First-principles data

Calculations on a surface Co atom (bonded to 9 Co, and to Cl and W of the adsorbate; 0.1 Å above the adsorbate-free surface's top heavy atom; one of 2 alike) beside reacted WOCl4 (split into Cl3OW (on Co) and Cl (on Co)) on bare (0001)-oriented cobalt surface (θ = 1.19 nm⁻²) with r2SCAN ΔSCF on r2SCAN+rVV10 geometries (remark: its lab check passed, but had no case like this; other products may be lower; about the mean of a spin-split line) yield a Co 2p3/2 binding energy shift relative to the substrate peak of -0.20 eV, an initial-state Co 2p3/2 chemical shift referenced to the substrate signal of -0.18 eV and a final-state relaxation term in BE(Co 2p3/2) − BE(substrate Co 2p3/2) of -0.02 eV.

With RPBE ΔSCF on r2SCAN+rVV10 geometries, we obtain for a surface Co atom (bonded to 7 Si, and to Sn of the adsorbate; 0.5 Å below the adsorbate-free surface's top heavy atom) beside reacted SnCl4 (split into Cl2Sn (on Co and Si) and 2 × Cl (on Co and Si)) on bare CoSi2(111), ending in a Si-Co-Si trilayer (coverage 0.91 per nm²) (remark: its lab check passed, but had no case like this; other products may be lower) a Co 2p3/2 binding energy shift relative to the substrate peak of 0.21 eV.

Calculations on a Co atom (in C11H10Co2O5; bonded to 4 C, and to 3 Cu of the surface) of the adsorbed product of the step CCTBA → CO* + C11H10Co2O5* (CCTBA dissociates at its Co-C bond) on bare (111)-oriented copper surface (θ = 1.14 nm⁻²) with RPBE ΔSCF on r2SCAN+rVV10 geometries (remark: not checked against measurements; the product may have lower forms; less sure for a transition metal in a compound) yield a core-level Co 2p3/2 binding-energy shift (relative to Co bonded to 5 C and Co in gaseous CCTBA, after adding the adsorbate-free surface's work function) of -2.81 eV.